With r²SCAN, we obtain for Ca4AsS2Cl (I4/mmm, No. 139) an elastic constant C13 of 19.92 GPa, an elastic constant C33 of 96.22 GPa, an elastic constant C44 of 29.21 GPa, a Poisson's ratio (Hill average) of 0.216, a longitudinal speed of sound in a polycrystal of 5.899 km/s and a transverse speed of sound in a polycrystal of 3.551 km/s.

Calculations on VGe2 (I4/mmm, No. 139) with HSE06 yield an elastic constant C13 of 80.20 GPa, an elastic constant C33 of 308.6 GPa, an elastic constant C44 of 159.8 GPa, a Poisson's ratio (Hill average) of 0.193, a longitudinal speed of sound in a polycrystal of 6.428 km/s and a transverse speed of sound in a polycrystal of 3.966 km/s.

Calculations on ordered LuTe0.5S0.5 (R-3m, No. 166) with r²SCAN yield an elastic constant C13 of 59.09 GPa, an elastic constant C33 of 145.1 GPa, an elastic constant C44 of 61.61 GPa, a Poisson's ratio (Hill average) of 0.304, a longitudinal speed of sound in a polycrystal of 3.851 km/s and a transverse speed of sound in a polycrystal of 2.042 km/s.

Calculations on Ag2Au (P-3m1, No. 164) with GGA-PBEsol yield an elastic constant C13 of 104.8 GPa, an elastic constant C33 of 208.7 GPa, an elastic constant C44 of 31.64 GPa, a Poisson's ratio (Hill average) of 0.389, a longitudinal speed of sound in a polycrystal of 3.642 km/s and a transverse speed of sound in a polycrystal of 1.552 km/s.

Calculations on Co4Al3Si (P4/mmm, No. 123) with GGA-PBEsol yield an elastic constant C13 of 158.6 GPa, an elastic constant C33 of 265.7 GPa, an elastic constant C44 of 145.7 GPa, a largest spin moment on one atom of 0.445 μB, a magnetocrystalline anisotropy (positive for an easy axis) of 0.000 meV/atom and a magnetocrystalline anisotropy per volume (positive for an easy axis) of -0.004 MJ/m³.

Calculations on alpha-Ta2C (P-3m1) with GGA-PBEsol yield an elastic constant C13 of 151.4 GPa, an elastic constant C33 of 522.4 GPa, an elastic constant C44 of 137.6 GPa, a Poisson's ratio (Hill average) of 0.269, a longitudinal speed of sound in a polycrystal of 5.571 km/s and a transverse speed of sound in a polycrystal of 3.132 km/s.

With GGA-PBEsol, we obtain for Gd2Au2In (P4/mbm) an elastic constant C13 of 70.37 GPa, an elastic constant C33 of 112.2 GPa, an elastic constant C44 of 46.11 GPa, a largest spin moment on one atom of 6.991 μB, a Poisson's ratio (Hill average) of 0.323 and a longitudinal speed of sound in a polycrystal of 3.361 km/s.

With GGA-PBEsol, we obtain for Co3In2 (P-3m1) an elastic constant C13 of 86.26 GPa, an elastic constant C33 of 166.7 GPa, an elastic constant C44 of 54.11 GPa, a largest spin moment on one atom of 1.756 μB, a Poisson's ratio (Hill average) of 0.380 and a longitudinal speed of sound in a polycrystal of 4.361 km/s.

With GGA-PBEsol, we obtain for MnPt3Ni12 (P4/mmm, No. 123) an elastic constant C13 of 181.0 GPa, an elastic constant C33 of 303.1 GPa, an elastic constant C44 of 139.5 GPa, a largest spin moment on one atom of 3.159 μB, a Poisson's ratio (Hill average) of 0.303 and a longitudinal speed of sound in a polycrystal of 5.427 km/s.

Calculations on RuPtAl2 (P4/mmm, No. 123) with vdW-DF2 yield an elastic constant C13 of 127.4 GPa, an elastic constant C33 of 241.5 GPa, an elastic constant C44 of 81.99 GPa, a Poisson's ratio (Hill average) of 0.296, a longitudinal speed of sound in a polycrystal of 5.291 km/s and a transverse speed of sound in a polycrystal of 2.846 km/s.

Calculations on NaNbO2 (P-6m2) with HISS+SOC yield an elastic constant C13 of 28.80 GPa, an elastic constant C33 of 338.3 GPa, an elastic constant C44 of 38.77 GPa, a Poisson's ratio (Hill average) of 0.270, a longitudinal speed of sound in a polycrystal of 7.181 km/s and a transverse speed of sound in a polycrystal of 4.030 km/s.

Calculations on KLuO2 (P6_3/mmc, No. 194) with GGA-PBEsol yield an elastic constant C13 of 35.39 GPa, an elastic constant C33 of 167.9 GPa, an elastic constant C44 of 35.57 GPa, a Poisson's ratio (Hill average) of 0.247, a longitudinal speed of sound in a polycrystal of 4.979 km/s and a transverse speed of sound in a polycrystal of 2.885 km/s.